| Compound | Symmetry | Case | Functional | Remark | Result |
|---|---|---|---|---|---|
| C10H8N2Te2 | P21/c | - | rVV10 | - | calculated electronic band gap 2.34 eV |
| Sn$_{3}$Se$_{2}$Te | P2/m, no. 10 | - | r2SCAN | - | calculated density 6.132 g cm⁻³; average nearest-neighbor distance 3.042 Å; lattice parameter a 7.518 Å; lattice parameter b 4.344 Å; cell length c 10.64 Å; conventional unit cell angle β 90.08 deg |
| Sr2SnSb2 | Cmc21 | - | r2SCAN | - | incompressibility 34 GPa |
| Na2ScSbSe4 | P2/m | - | PBEsol | - | Hill-averaged shear modulus G$_{H}$ 26.16 GPa; Young's modulus (Voigt–Reuss–Hill average) 65.20 GPa; Hill-averaged Poisson ratio 0.246; longitudinal wave speed c$_{L}$ in a polycrystal 4.119 km/s; polycrystalline shear wave velocity 2.391 km/s |
| In$_{3}$GaSe$_{4}$ | P3m1, no. 156 | -0.8% uniaxial strain parallel to [11$\bar{2}$0] | LDA | doubtful: the gap is so narrow that the bands may be inverted | m$_{e}$* 0.07 mₑ |
| Cd$_{2}$AlBiO$_{6}$ | R3, no. 146 | - | QSGW | - | calculated electronic band gap 2.80 eV |
| Sr$_{4}$SiGeO$_{8}$ | Cmmm, no. 65 | - | MS0 | doubtful | directional harmonic mean hole mass ⟨1/m$_{h}$*⟩⁻¹ 1.470 mₑ |
| K$_{2}$NiCl$_{4}$ | I4/mmm, no. 139 | - | PBEsol | - | net magnetic moment μ 0.07 μB per atom |